Formula	Space group	System	Functional	Result	expt.
Cu2ZnSnS4	I-4	temperature: 300, grain: 20	DFT-PBEsol	maximum directional κ_lat at T = 300 K from the phonon BTE with PBEsol force constants 12.39 W/mK; κ_l,avg (300 K, isotopically pure, BTE, PBEsol) 12.43 W/mK; 4ph share of the total scattering rate of heat-carrying phonons in a PBEsol phonon BTE calculation at 300 K 20.9 %; MFP above which phonons contribute half of κ_L at 300 K from the Boltzmann transport equation with PBEsol 213.6 nm; a-axis lattice thermal conductivity at 300 K (BTE, PBEsol) 12.13 W/mK; b-axis lattice thermal conductivity κ_lat at 300 K (PBEsol, phonon BTE) 12.13 W/mK	thermal conductivity 4.72 W/(m K) (300 K)
intermetallic NaAg4Ga2	P42/mnm	-	DFT-r2SCAN	atomic volume 19.2 Å^3/atom	-